First-principles data

Zr-substituted GaAs (F-43m, Ga-site dopant fraction 6.25%, dopant concentration 1.4×10²¹ cm⁻³), neutral dopants arranged periodically, fixed undoped r2SCAN cell, without spin-orbit interaction | HSE06 on r2SCAN geometries (remark: not checked against measurements) | mean energy of the lowest majority-spin Zr d level in the conduction band (above the valence band edge) 2.25 eV | bottom of the lowest majority-spin Zr d level in the conduction band (above the valence band edge) 2.25 eV | top of the lowest majority-spin Zr d level in the conduction band (above the valence band edge) 2.25 eV | filling of the lowest majority-spin Zr d level in the conduction band 0.0 % | share on Zr of the lowest majority-spin Zr d level in the conduction band 36 %
NbSi2 [P6222], Co migration by the vacancy mechanism, on Nb's site, paired with a vacancy of Nb | r2SCAN | Bader charge of Co (at the transition state) -0.19 e | magnetic moment of Co (at the transition state) 0 μB | relaxation volume (at the transition state) -4.5 Å³ | shortest Co-Si distance (at the transition state) 2.43 Å | shortest Co-Nb distance (at the transition state) 3.01 Å
β-phase ZrF$_4$($\bar{1}$11), reaction Zr* + 4 F* + 3 CH3OH(g) → Zr vacancy + ZrF(OCH3)3(g) + 3 HF(g) at a top Zr atom (originally bonded to 6 F), 1.80 nm² surface cell | ωB97M-V//r2SCAN+rVV10 (remark: r2SCAN+rVV10 missed its lab check on which materials etch) | overall reaction energy per atom removed 4.03 eV
(010)-oriented monoclinic ZrO$_2$ between two (001)-oriented TiN electrodes with O added at an areal density of 5.5 nm⁻², O atom (bonded to 3 Zr at 2.02 to 2.12 Å; 3.5 Å from the defect's centre; 4.2 Å into the monoclinic ZrO2(010) from the electrode's outer plane) at interstitial F (2.1 Å into the monoclinic ZrO2(010) from the electrode's outer plane) in a stack | LAK ΔSCF on r2SCAN geometries (remark: atoms' shifts narrowly missed their lab check; one small model of the interface; includes a wider rearrangement of the stack) | core-level O 1s binding-energy shift (relative to the same atom without the defect) 0.34 eV
reaction AlH3(N(CH3)3)* → AlH2(N(CH3)3)* + H* on Al-terminated Al3Ti(110) precovered with 3.6 N(CH3)2 per nm², surface cell area 1.4 nm² | optB88-vdW//rev-vdW-DF2 (remark: the same calculation in rev-vdW-DF2 missed its lab check on clean surfaces' barriers; the layer rearranges into a higher form than its reference, and a lower one may exist; it binds differently on the clean surface) | energy of the transition state less that on the clean surface, both relative to the gas 1.13 eV
trigonal Ni-Al compound Ni$_2$Al$_3$ [P$\bar{3}$m1], vacancy-assisted Mn migration, substitutional on the Ni site, paired with V_Ni | r2SCAN (remark: not checked against measurements; the whole cell distorts, so it may depend on the cell's size; activation energies built on it missed their lab check) | migration barrier (within the (001) plane) 2.65 eV | upper bound on the migration barrier (in all three dimensions) 2.82 eV | top of the highest hop in which the guest moves (above the lowest guest-vacancy pair) 1.61 eV
cubic indium aluminum arsenide InAl$_3$As$_4$ [P$\bar{4}$3m], Si$_{As}$ defect, ordered alloy, chemical potentials referenced to the elemental phases | rev-vdW-DF2 with HSE06 band edges (remark: not checked against measurements) | formation energy with Fermi level in mid gap 1.48 eV | most stable charge with Fermi level in mid gap -1 e
niobium incorporated at one Al lattice site 2.9 Å beneath the NiAl(100) surface (Al-terminated) | rev-vdW-DF2 | height of Nb above the clean surface's top atoms -2.80 Å | displacement of Nb from the lattice site 0.06 Å | distance from Nb to the nearest Ni 2.54 Å | distance from Nb to the nearest Al 2.90 Å | Bader charge of Nb 0.94 e | largest displacement of a host atom 0.14 Å
CoSi [P213], interstitial Cl, most stable site, Cl next to 2 Co and 2 Si, host Si displaced off the lattice sites | r2SCAN | shortest Cl-Co distance 1.95 Å | shortest Cl-Si distance 2.06 Å | distance of Cl from the nearest ideal Si site (a vacated one) 1.30 Å
boundary diffusion of the substitutional-Mo/Al-site-vacancy pair along the Σ3 (111) symmetric tilt boundary with [1$\bar{1}$0] tilt axis in CsCl-type IrAl | r2SCAN (remark: not checked against measurements; not relaxed in its magnetic state) | migration barrier in the easiest direction minus the bulk's -1.62 eV | migration barrier in the easiest direction minus the bulk's, plus the segregation energy -2.40 eV
alpha-quartz silica, Al$_{Si}$–Na$_{i}$ complex, lowest-energy configuration for each charge state | HSE06 (remark: not checked against measurements) | transition level above valence band (+1/0) 0.45 eV | pressure coefficient of the transition level's height above the valence band (+1/0) 5 meV/GPa | pressure coefficient of the transition level's depth below the conduction band (+1/0) 100 meV/GPa
a perfect crystal of fcc Ir, pulled normal to (331) at 0 K with the lateral lattice held and no shear, in its smallest cell, which allows no slip, tension positive | PBEsol | normal stress (at 0% strain) 0.0 GPa | normal stress (at 3% strain) 19.4 GPa | normal stress (at 6% strain) 33.1 GPa | normal stress (at 9% strain) 42.1 GPa | normal stress (at 12% strain) 47.1 GPa | normal stress (at 15% strain) 49.6 GPa
bare Rh(111), ordered monolayer of the phosphonic acid C6H7O3P (R-PO(OH)2 → RPO3H* + ½ H2, R = phenyl), 3.22 molecules per nm², 1 per cell | optB88-vdW on rev-vdW-DF2 geometries (remark: not checked against measurements; noisy by about 0.05 eV) | work function of the uncoated surface 5.46 eV
hydroxylated α-Al2O3(0001), with 15.3 bridging OH per nm², N atom (in C2H7NSi; bonded to 2 C and Si; accepting an H bond from O) of the adsorbed product of the step O-H* + O-SiH(NMe2)2* → (O)2SiH(NMe2)* + HNMe2 (earlier: SiH(NMe2)3 binds at O-H and loses NMe2 as HNMe2), coverage 0.73 per nm² | HSE06 ΔSCF on r2SCAN+rVV10 geometries (remark: not checked against measurements; the product may have lower forms) | core-level N 1s binding-energy shift (relative to N bonded to 2 C and Si in gaseous SiH(NMe2)3) -1.30 eV
Ru(Me-amd)2(CO)2 adsorbed on Ru(0001) precovered with 5.7 NH per nm², 1.59 nm² cell, Me-amd: N,N'-dimethylacetamidinate | RPBE//rev-vdW-DF2 (remark: the same calculation in rev-vdW-DF2 missed its lab check on clean surfaces) | adsorption energy (negative if bound) 0.94 eV | change in adsorption energy from the clean surface (positive if weaker) 1.72 eV
Si$_2$H$_6$* ⟶ SiH$_3$SiH$_2$* + H* on a 2.7 nm⁻² Cp-precovered, Si-terminated CoSi$_2$(111) surface, surface cell area 1.49 nm² | rev-vdW-DF2 (remark: this method missed its lab check on clean surfaces' barriers; the barrier may be far too high, as the path may not begin at the reactant's lowest pose; the layer rearranges into a higher form than its reference, and a lower one may exist; the search may have missed a lower arrangement of the layer; DFT didn't follow the whole path) | activation barrier from the adsorbed reactant 0.76 eV | energy of the transition state relative to the gas-phase reactant 0.39 eV